DFT results

r2SCAN+rVV10 predicts that the band of the bend of OH bonded to Si (2 modes per cell) at the reacting site after the step O-H* + Si(nPr)Cl3 → O-Si(nPr)Cl2* + HCl on hydroxylated α-cristobalite SiO2(101) (single silanols, 4.9 OH/nm²) (1.6 nm² cell) (remark: not checked against measurements; the product may have lower forms; less sure, as it couples to atoms that were held) has an IR intensity per cell with the field normal to the surface of 73 km/mol.

PBEsol predicts that the band of the bend of CH bonded to two C and Hf (mixed with the C-C stretch of CH bonded to two C and Hf; the 4th highest in wavenumber of 6 such; 2 modes per cell) at the reacting site after the step Si-H* + HfCp(NMe2)3 → Si-Hf(C5H5)(NMe2)2* + HNMe2 on Si(100)-(2×1) with the dangling bond of each dimer atom saturated by H (1.2 nm² cell) (remark: not checked against measurements; the product may have lower forms; rough, from few k-points) has an in-plane IR intensity per cell (x + y) of 39 km/mol.

PBEsol predicts that the band of the O-H stretch of hydrogen-bonded OH bonded to two Hf (the highest in wavenumber of 3 such; one mode per cell) at the reacting site after the step (O)2HfCl2* + H2O → (O)2HfCl(OH)* + HCl (earlier: HfCl4 binds at O-H and loses Cl as HCl, then the grafted group loses Cl as HCl to another O-H) on OH-covered monoclinic HfO2(-111) (2.3 terminal OH nm⁻², 2.3 bridging OH nm⁻²) (1.3 nm² cell) (remark: not checked against measurements; the product may have lower forms; rough, from few k-points) has an in-plane IR intensity per cell (x + y) of 1200 km/mol.

PBEsol predicts that the band of the symmetric C-H stretch of CH3 bonded to Si (3 modes per cell) at the reacting site after the step O-H* + SiMe3(NMe2) → O-SiMe3* + HNMe2 on a-Al2O3 with 7.2 surface OH sites per nm² (1.1 nm² cell) (remark: not checked against measurements; one small patch, and a learned potential made the glass; the product may have lower forms; rough, from few k-points) has an in-plane IR intensity per cell (x + y) of 24 km/mol.